First-principles data

## yttrium nickel telluride Y2Ni2Te (P-6m2, no. 187)
r2SCAN results
volume: 22 Å³ per atom